Task: estimate the r²SCAN molecular dynamics result for one impact of a neutral 25 eV Kr atom on amorphous SiO2 with 4.1 Si-CH3 per nm² (incident along the normal, on a line that passes 0.98 Å from H 1.2 Å above the top and 1.54 Å from H 1.4 Å above the top, slab at 0 K, depths below the host's highest atom, negative above it) (remark: the total energy wasn't well conserved; one trajectory, not a mean; a learned potential made the glass).
Answer: gain in potential energy (at 1.3 fs) 0.00 eV, gain in potential energy (at 10.3 fs) 0.29 eV, gain in potential energy (at 19.3 fs) 1.75 eV, gain in potential energy (at 28.3 fs) 4.49 eV, gain in potential energy (at 35.8 fs) 6.56 eV and gain in potential energy (at 38.8 fs) 7.01 eV

Q: What does HSE06-D3(BJ)//r²SCAN+rVV10 give for the reaction Si-H* + InCp → Si-In* + CpH (ligand exchange on a hydrogen-ended surface) on Si(100)-(2×1), with one H on each dimer atom (1.18 nm² cell) (remark: not checked against measurements)?
A: The activation barrier (from the adsorbed state) is 1.05 eV, the transition-state energy (relative to the separated reactants) is 0.62 eV, the reverse barrier (from the adsorbed products) is 0.67 eV and the overall barrier (largest rise from any state to a later one, desorption included) is 1.05 eV.

Q: What does r²SCAN ΔSCF give for the nearest metal to an H on metal at an O vacancy holding one H (charge +1) in amorphous In-Ga-Zn oxide (In:Ga:Zn = 2:1:3) (remark: not checked against measurements; a learned potential made the glass; without the cell's charged background, about 0.2 eV higher per unit of positive charge; some sites include a lasting rearrangement of the glass)?
A: The core-level Zn 2p binding-energy shift (relative to its element's mean in the defect-free film, lowest of 10 sites where that is Zn) is -0.21 eV and the core-level Zn 2p binding-energy shift (relative to its element's mean in the defect-free film, highest of 10 sites where that is Zn) is 0.59 eV.

Q: What does r²SCAN ΔSCF give for an O atom (of a hydroxyl; neighbours In at 2.18 Å (which has 4 O), In at 2.24 Å (6 O), Ga at 2.24 Å (5 O); H at 0.976 Å; 0.98 Å from the defect) at interstitial H (charge -1; as a hydroxyl; nearest metals In at 2.4 Å, Ga at 2.6 Å, In at 2.8 Å, Ga at 3.1 Å and Ga at 3.3 Å) in In-Ga-O in the amorphous phase (In:Ga at. ratio 1:1) (remark: a learned potential made the glass; metals trap two of the electrons, and in HSE06 such forms are almost never as stable as charge +1; without the cell's charged background, about 0.2 eV higher per unit of positive charge)?
A: The core-level O 1s binding-energy shift (relative to its element's mean in the defect-free film) is 1.33 eV.